DFT (r2SCAN) run on Cd2BO3F [R-3c] finished: bulk modulus B0 = 69 GPa
HSE12s run on EuNi4Sb2 [I4/mcm] finished: density of states within about 0.4 eV of the Fermi energy = 0.418 states/eV per atom, spin polarisation in the vicinity of the Fermi level = -10.56 %, largest on-site spin moment = 6.986 μB